Simulation summary

Formula & Symmetry & Case & Theory & Remark & Result \\
\hline
Ag$_5$Au$_5$Pt$_2$ & Pmmm & uniaxial strain ∥ [010]: +1% & MACE-MPA-0 (machine-learned potential) & - & volume per atom 17.5 Å^3/atom \\
LaLiMg$_2$ & Fm$\bar{3}$m & - & DFT-PBEsol & - & density of states within about 0.2 eV of the Fermi energy 0.615 states/eV per atom; mean Fermi speed 3.368 10⁵ m/s \\
RbS$_2$Yb & P6$_3$/mmc & - & DFT-PBEsol & without LO-TO splitting & highest-frequency Γ mode without LO–TO splitting 289 cm^-1 \\
PbHg2SSe2 & P3m1 & - & PET-OMat-S (machine-learned potential) & - & E$_f$ -0.18 eV per atom \\